DFT results

| Crystal | Symmetry | System | Functional | Remark | Result |
|---|---|---|---|---|---|
| trigonal CaH12O6Br2 | P321, No. 150 | - | LDA | - | harmonic average of the effective mass of holes over crystal directions 1.286 m_e |
| monoclinic InGa2Al3N6 (indium gallium aluminum nitride) | Cm, No. 8 | +0.5% uniaxial strain parallel to [001] | r2SCAN | - | harmonic average of the effective mass of holes over crystal directions 0.753 m_e; E_strain 0.322 meV per atom; σ_uniaxial (tensile > 0) 1.690 GPa |
| monoclinic LaPb2TaO6 (lanthanum lead tantalum oxide) | C2/m, No. 12 | - | PBE | - | harmonic average of the effective mass of holes over crystal directions 0.900 m_e |
| monoclinic BeCd2HgSe4 (beryllium cadmium mercury selenide) | Pm, No. 6 | - | SCAN | - | harmonic average of the effective mass of holes over crystal directions 0.216 m_e |
| trigonal In3Sc5N8 (indium scandium nitride) | P3m1, No. 156 | at the lattice parameters of In3Ga5N8 | r2SCAN | - | harmonic average of the effective mass of holes over crystal directions 0.603 m_e |
| monoclinic ZrTiCl8 (zirconium titanium chloride) | P2, No. 3 | ε_biax = +1% in the (001) plane | PBE+D3(BJ) | doubtful | harmonic average of the effective mass of holes over crystal directions 2.022 m_e |
| cubic strontium titanate | - | - | PBE | doubtful | harmonic average of the effective mass of holes over crystal directions 1.181 m_e |
| cubic Cs2TaNbO6 (cesium tantalum niobium oxide) | Fm-3m, No. 225 | - | PBE | doubtful | harmonic average of the effective mass of holes over crystal directions 0.570 m_e |